With DFT (r2SCAN), we obtain for a-SiO2/(Sc,Zr)Ox/a-HfO2 (Sc:Zr = 75:25 in the interlayer) (remark: a learned potential made the glass) a change in threshold voltage of -0.124 V, an added stack thickness Δt of 2.23 angstrom and an energy per cation relative to the crystalline oxide of 0.237 eV.